DFT results

## Na2LiTl2 (space group I4/mmm)
PBE results
density: 5.61 g/cm³
formation energy ΔE_cp relative to the most competing phases: 22 meV/atom
cohesive energy of the solid: 1.69 eV atom⁻¹
DOS at E_F: 0.46 per eV per atom

## Nb2BS MAX phase
r²SCAN results
density: 6.68 g/cm³
formation energy ΔE_cp relative to the most competing phases: -12 meV/atom
cohesive energy of the solid: 6.52 eV atom⁻¹
DOS at E_F: 0.32 per eV per atom

## Rb2Th2O5 (space group C2/m)
PBE results
density: 6.10 g/cm³
formation energy ΔE_cp relative to the most competing phases: 59 meV/atom
cohesive energy of the solid: 6.22 eV atom⁻¹

## As2O3Te2Cl8 (space group I-4)
r²SCAN+rVV10 results
density: 3.11 g/cm³
cohesive energy of the solid: 2.95 eV atom⁻¹